r2SCAN+rVV10 run on one HCl molecule on free-standing single-layer graphene with one O-substituted nanopore (six C atoms of one ring removed, 6 edge C → O) finished: zero-point contribution to the permeation TS energy with respect to the isolated gas-phase species = 0.072 eV
r2SCAN+rVV10 run on one He atom on defective freestanding ML h-BN (single V_N), the relaxed defect's two sides differ, and one is called the upper finished: zero-point contribution to the permeation TS energy with respect to the isolated gas-phase species = 0.106 eV
r2SCAN+rVV10 run on one Ne atom on free-standing monolayer h-BN with a four-atom hole (one N and its three neighbours) whose 6 rim atoms each carry one H finished: zero-point contribution to the permeation TS energy with respect to the isolated gas-phase species = 0.031 eV
r2SCAN+rVV10 run on one NO molecule on free-standing monolayer h-BN with a triangular nine-atom hole (six B and three N) whose 9 rim atoms each carry one H finished: zero-point contribution to the permeation TS energy with respect to the isolated gas-phase species = 0.018 eV